Within PBEsol on HSE06 geometries, the complex formed by carbon substituting for oxygen and carbon substituting for oxygen in monoclinic hafnium dioxide (charge -1, spin 1/2, on the O site with 4 Hf at a mean 2.20 Å and the O site with 3 Hf at a mean 2.08 Å, about C1 symmetry, nucleus: Hf with 6 O at 2.07 to 2.27 Å and 1 C at 2.35 Å, 3.7 Å from the atom with the most spin) (remark: hardly checked against measurements for such a metal; the orbital term is left out, and may be large; the isotropic part lacks core polarization) is found to have an isotropic ¹⁷⁷Hf hyperfine coupling a of 18.9 MHz and an axial ¹⁷⁷Hf hyperfine coupling b (A∥ = a + 2b) of 4.43 MHz.